{"compound": "WMo2", "space_group": "Fmmm, no. 69", "method": "DFT (r2SCAN)", "average net Bader charge per W atom [e]": -0.11, "average net Bader charge per Mo atom [e]": 0.05}
{"compound": "Ba2Y2Ge4O13", "space_group": "C2/c, no. 15", "method": "DFT (r2SCAN)", "average net Bader charge per Ba atom [e]": 1.66, "average net Bader charge per Y atom [e]": 2.30, "average net Bader charge per Ge atom [e]": 2.43, "average net Bader charge per O atom [e]": -1.36}